Calculated properties

## V2RhC (R3m)
r²SCAN results
bulk resistivity times mean free path along the axis where the product is largest: 23.7 ×10⁻¹⁶ Ω m²

## Pd3Au2Bi (P-3m1)
r²SCAN results
crystallographic density Dx: 14.6 g/cm3

## NaSr3PtO6 (R-3c)
r²SCAN results
unscreened plasma frequency: 1.03 eV
RMS Fermi velocity: 1.20 ×10⁵ m/s
ρ0λ product: 59.7 ×10⁻¹⁶ Ω m²
smallest intraband plasma frequency: 1.03 eV
maximum plasma energy ħω_p: 1.04 eV
ρ0λ along the best axis: 56.7 ×10⁻¹⁶ Ω m²

## Hf2ZrTiN4 (P2/m)
r²SCAN results
occupation n_2p per N atom: 4.2
EF-referenced center of mass of the occupied N 2p partial DOS: -5.61 eV